hexagonal carborundum (No. 186), 1/3[2-1-10](0001) slip, 4H stacking, shuffle set, stretched 3% along the slip-plane normal, including the work done against that constant stress by PBEsol on r²SCAN geometries (remark: not checked against measurements) => unstable stacking fault energy (also relaxed sideways) 3489 mJ/m²